Relaxed structures from a DFT study of Zr substituting for Hf at the (100) twin boundary in monoclinic HfO2

They can include metastable forms and reference structures, such as a clean host or a free molecule. Learned potentials proposed many of the starting structures, and made any amorphous part.

A slab (Hf95O192Zr), relaxed in r2SCAN:
288
Lattice="10.3634 5.2949 0 0 10.5898 0 0 0 42.43" pbc="T T F"
O 0.939 1.687 6.5
O 1.651 4.336 6.499
O 6.834 4.334 6.5
O 0.941 6.98 6.493
O 6.13 6.98 6.496
O 1.645 9.63 6.499
O 6.826 9.629 6.499
O 6.121 12.278 6.502
Hf 2.223 2.741 7.523
Hf 0.362 5.388 7.518
Hf 5.551 5.389 7.521
Hf 2.221 8.037 7.52
Hf 7.406 8.038 7.524
Hf 0.364 10.685 7.525
Hf 5.546 10.685 7.525
Hf 7.405 13.331 7.526
O 3.957 4.085 8.275
O 3.827 6.749 8.275
O 9.002 6.741 8.284
O 3.95 9.39 8.284
O 9.127 9.39 8.28
O 3.819 12.034 8.285
O 9.001 12.037 8.283
O 9.132 14.684 8.286
O 1.323 1.263 8.963
O 1.256 3.907 8.955
O 6.449 3.914 8.964
O 1.313 6.566 8.953
O 6.505 6.561 8.962
O 1.266 9.208 8.962
O 6.448 9.209 8.963
O 6.505 11.855 8.964
Hf 4.923 2.648 9.726
Zr 2.851 5.304 9.727
Hf 8.03 5.298 9.728
Hf 4.925 7.949 9.727
Hf 10.102 7.945 9.727
Hf 2.849 10.592 9.727
Hf 8.032 10.595 9.727
Hf 10.103 13.242 9.727
O 3.453 3.541 10.77
O 4.331 6.2 10.768
O 9.502 6.196 10.767
O 3.45 8.841 10.765
O 8.633 8.846 10.765
O 4.323 11.488 10.765
O 9.504 11.493 10.765
O 8.631 14.14 10.767
O 0.844 2.674 11.485
O 1.743 5.319 11.494
O 6.928 5.323 11.487
O 0.845 7.969 11.485
O 6.028 7.972 11.487
O 1.746 10.616 11.486
O 6.93 10.618 11.486
O 6.026 13.264 11.485
Hf 0.229 0.915 12.518
Hf 2.36 3.561 12.52
Hf 0.226 6.212 12.522
Hf 5.415 6.212 12.524
Hf 2.361 8.857 12.518
Hf 7.544 8.859 12.519
Hf 5.411 11.505 12.518
Hf 7.542 14.152 12.519
O 3.841 2.275 13.383
O 3.932 4.923 13.381
O 9.113 4.923 13.382
O 3.842 7.57 13.381
O 9.024 7.571 13.381
O 3.931 10.217 13.381
O 9.112 10.219 13.382
O 9.023 12.866 13.382
O 1.333 2.133 13.911
O 1.257 4.781 13.915
O 6.44 4.781 13.912
O 1.333 7.429 13.911
O 6.516 7.429 13.913
O 1.258 10.076 13.911
O 6.44 10.076 13.911
O 6.514 12.723 13.911
Hf 4.961 3.496 14.773
Hf 2.812 6.143 14.772
Hf 7.995 6.144 14.773
Hf 4.961 8.792 14.773
Hf 10.143 8.791 14.774
Hf 2.812 11.438 14.772
Hf 7.992 11.439 14.773
Hf 10.143 14.087 14.773
O 3.453 4.39 15.814
O 4.32 7.037 15.813
O 9.502 7.037 15.814
O 3.453 9.685 15.814
O 8.634 9.685 15.814
O 4.32 12.332 15.815
O 9.502 12.332 15.814
O 8.635 14.98 15.814
O 0.861 3.512 16.52
O 6.043 3.512 16.519
O 1.731 6.159 16.519
O 6.913 6.159 16.519
O 0.861 8.807 16.519
O 6.042 8.807 16.519
O 1.73 11.454 16.519
O 6.912 11.454 16.52
Hf 0.219 1.757 17.56
Hf 2.373 4.404 17.56
Hf 7.554 4.404 17.56
Hf 0.219 7.052 17.56
Hf 5.4 7.052 17.559
Hf 2.373 9.699 17.56
Hf 7.554 9.699 17.56
Hf 5.4 12.347 17.56
O 3.847 3.119 18.428
O 3.926 5.766 18.428
O 9.108 5.766 18.428
O 3.847 8.414 18.428
O 9.029 8.414 18.428
O 3.926 11.061 18.428
O 9.108 11.061 18.428
O 9.029 13.708 18.428
O 1.335 2.978 18.949
O 1.256 5.625 18.949
O 6.438 5.625 18.949
O 1.335 8.273 18.949
O 6.517 8.273 18.949
O 1.257 10.92 18.949
O 6.438 10.92 18.949
O 6.517 13.568 18.949
Hf 2.809 1.693 19.817
Hf 4.965 4.34 19.817
Hf 2.809 6.988 19.817
Hf 7.99 6.988 19.817
Hf 4.965 9.635 19.817
Hf 10.147 9.635 19.817
Hf 7.99 12.283 19.817
Hf 10.147 14.93 19.817
O 4.315 2.59 20.864
O 3.459 5.237 20.864
O 8.64 5.237 20.864
O 4.315 7.885 20.864
O 9.497 7.885 20.864
O 3.459 10.532 20.864
O 8.641 10.532 20.864
O 9.497 13.179 20.864
O 1.716 1.702 21.554
O 0.876 4.349 21.554
O 6.058 4.349 21.554
O 1.716 6.996 21.554
O 6.898 6.997 21.554
O 0.876 9.644 21.554
O 6.058 9.644 21.554
O 6.898 12.291 21.554
Hf 0.215 2.632 22.608
Hf 2.378 5.28 22.608
Hf 7.56 5.28 22.608
Hf 0.215 7.927 22.608
Hf 5.396 7.927 22.608
Hf 2.378 10.575 22.608
Hf 7.56 10.575 22.608
Hf 5.396 13.222 22.608
O 3.872 3.929 23.47
O 3.903 6.576 23.471
O 9.084 6.576 23.471
O 3.872 9.224 23.471
O 9.053 9.224 23.47
O 3.903 11.871 23.471
O 9.084 11.871 23.471
O 9.053 14.519 23.47
O 1.312 1.281 24.01
O 1.281 3.929 24.01
O 6.462 3.929 24.01
O 1.312 6.576 24.01
O 6.494 6.576 24.01
O 1.281 9.223 24.01
O 6.462 9.223 24.01
O 6.494 11.871 24.01
Hf 2.806 2.633 24.872
Hf 4.968 5.28 24.872
Hf 10.15 5.28 24.872
Hf 2.806 7.928 24.872
Hf 7.988 7.928 24.872
Hf 4.968 10.575 24.872
Hf 10.15 10.575 24.872
Hf 7.988 13.223 24.872
O 3.466 4.35 25.926
O 4.308 6.997 25.926
O 9.49 6.997 25.926
O 3.466 9.645 25.926
O 8.648 9.645 25.926
O 4.308 12.292 25.926
O 9.49 12.292 25.926
O 8.648 14.94 25.926
O 1.725 2.589 26.616
O 0.868 5.237 26.616
O 6.05 5.237 26.616
O 1.725 7.884 26.616
O 6.907 7.884 26.616
O 0.868 10.532 26.616
O 6.05 10.532 26.616
O 6.907 13.179 26.616
Hf 0.222 1.692 27.664
Hf 2.371 4.339 27.663
Hf 7.553 4.339 27.663
Hf 0.222 6.987 27.663
Hf 5.404 6.987 27.663
Hf 2.371 9.634 27.663
Hf 7.553 9.634 27.663
Hf 5.404 12.282 27.663
O 3.925 2.975 28.527
O 3.85 5.623 28.527
O 9.032 5.623 28.527
O 3.925 8.27 28.527
O 9.106 8.27 28.527
O 3.85 10.918 28.527
O 9.032 10.918 28.527
O 9.106 13.565 28.527
O 1.252 3.118 29.053
O 1.341 5.766 29.053
O 6.523 5.766 29.053
O 1.252 8.413 29.053
O 6.434 8.413 29.053
O 1.341 11.061 29.053
O 6.523 11.06 29.053
O 6.434 13.708 29.053
Hf 2.822 1.757 29.917
Hf 4.953 4.405 29.917
Hf 2.822 7.052 29.917
Hf 8.004 7.052 29.917
Hf 4.953 9.7 29.917
Hf 10.135 9.699 29.917
Hf 8.004 12.347 29.917
Hf 10.135 14.994 29.917
O 3.437 3.516 30.951
O 4.338 6.163 30.951
O 9.52 6.163 30.951
O 3.438 8.811 30.951
O 8.619 8.811 30.951
O 4.338 11.458 30.951
O 9.52 11.458 30.951
O 8.619 14.106 30.951
O 1.731 1.745 31.669
O 0.863 4.393 31.669
O 6.044 4.393 31.669
O 1.731 7.04 31.669
O 6.913 7.04 31.669
O 0.863 9.688 31.669
O 6.044 9.688 31.669
O 6.913 12.335 31.669
Hf 0.26 0.846 32.708
Hf 2.333 3.493 32.708
Hf 0.261 6.141 32.708
Hf 5.442 6.141 32.708
Hf 2.333 8.788 32.708
Hf 7.515 8.788 32.708
Hf 5.442 11.435 32.708
Hf 7.515 14.083 32.708
O 3.917 2.107 33.472
O 3.859 4.755 33.472
O 9.04 4.754 33.472
O 3.917 7.402 33.472
O 9.098 7.402 33.472
O 3.859 10.05 33.472
O 9.041 10.049 33.472
O 9.098 12.697 33.472
O 1.232 2.289 34.151
O 1.361 4.936 34.151
O 6.543 4.936 34.151
O 1.232 7.584 34.151
O 6.414 7.584 34.151
O 1.361 10.231 34.151
O 6.543 10.231 34.151
O 6.414 12.879 34.151
Hf 4.817 3.584 34.91
Hf 2.959 6.232 34.91
Hf 8.14 6.231 34.91
Hf 4.817 8.879 34.91
Hf 9.998 8.879 34.91
Hf 2.959 11.527 34.91
Hf 8.14 11.527 34.91
Hf 9.999 14.174 34.91
O 3.534 2.53 35.934
O 4.241 5.177 35.934
O 9.423 5.177 35.934
O 3.534 7.825 35.934
O 8.715 7.825 35.934
O 4.242 10.472 35.934
O 9.424 10.472 35.934
O 8.716 13.119 35.934
